Calculated properties

Q: What does vdW-DF-cx give for V substituting for Si in TaSi2 in P3112 (1 in 18)?
A: The electronic DOS in a window of about ±0.4 eV centered on the Fermi energy is 0.352 states/eV per atom.

As measured, undoped Mg2SiO4 (forsterite, Pnma) has an optical gap of 7.5 eV (single crystal, onset of absorption, possibly excitonic, band gap may be higher, optical transmission).
Q: What does v2-sregTM give for tellurium incorporated on the magnesium sublattice (Te_Mg) (site 2 of 3) in wadsleyite (dimagnesium silicate) (1 in 16)?
A: The calculated widest gap in the density of states around EF is 2.099 eV and the calculated energy gap between occupied and unoccupied states is 2.099 eV.

Q: What does vdW-DF-C09 give for Fe3 La1 O9 Sr2 in P3̄m1, No. 164 (remark: doubtful: it includes the strain energy of another functional's geometry)?
A: The ΔHf is -2.51 eV atom⁻¹.

Q: What does BEEF-vdW give for a neutral bismuth vacancy (V_Bi) in a sheet of Bi2 F12 Zn1 (30-atom cell)?
A: The net spin magnetic moment per cell is 1 μB and the largest single-site spin moment (m_max) is 0.543 μB.

Q: What does r²SCAN give for a (100) film of SrCuO2 (about 9 Å thick, with Co for the outermost Cu) (remark: doubtful)?
A: The spin polarisation of the electronic states near the Fermi level is 7.48 %.

Task: estimate the PET-MAD-S 1.6 (machine-learned potential) result for a (1 1 1)-oriented ordered W₀.₅Mo₀.₅ surface in Fd3̄m, No. 227 (3.6 Å film).
Answer: surface energy 3.66 J/m^2

Task: estimate the GGA-PBEsol result for Sc6Se5S in C2/m.
Answer: K0 89 GPa

Task: estimate the HSE12 result for a (112̄0)-oriented ordered Mg₀.₅Cd₀.₅S₀.₅Se₀.₅ surface in P3m1, No. 156 (4.2 Å film).
Answer: EA 3.11 eV